DFT results

r²SCAN+rVV10 predicts that cesium silver indium chloride double perovskite has a calculated direct band gap of 1.54 eV.
r2SCAN predicts that orthorhombic NaYGeO4 (Pnma) has a calculated direct band gap of 4.58 eV.